Computed values

DFT (r2SCAN) run on B (interstitial) at the CoSi₂/3C-SiC coincidence interface ((111)∥(111), both Si-terminated), lowest-energy site, one solute atom per 1.10 nm², 9:13 surface unit cell match, twist angle 13.9°, SiC strain 1.5% and 1.5% (remark: an idealized interface, with no sites tried inside the SiC) finished: smallest B-Si spacing around the B solute = 1.97 Å, smallest B-Co spacing around the B solute = 2.25 Å, B solute charge from Bader analysis = -1.40 e, site volume of the B solute from Voronoi tessellation = 9.7 Å^3
DFT (r2SCAN) run on B interstitial at the (131) twin boundary of C54-type TiSi₂, most stable site, one solute atom per 0.73 nm², with a the shortest axis and c the longest finished: smallest B-Si spacing around the B solute = 1.91 Å, smallest B-Ti spacing around the B solute = 2.28 Å, B solute charge from Bader analysis = -2.49 e, site volume of the B solute from Voronoi tessellation = 9.7 Å^3
r2SCAN+rVV10 run on interstitial B at the coincidence interface of C54 TiSi2(001) with two sheets of graphene, most stable site, one solute atom per 0.59 nm², matched at 1:4 surface cells, rotated by 0.1°, graphene strained by -2.8% and -3.4%, with a the shortest axis and c the longest (remark: an idealized interface, with no sites tried inside the graphene) finished: smallest B-Si spacing around the B solute = 1.97 Å, smallest B-Ti spacing around the B solute = 2.31 Å, B solute charge from Bader analysis = -2.38 e, site volume of the B solute from Voronoi tessellation = 9.3 Å^3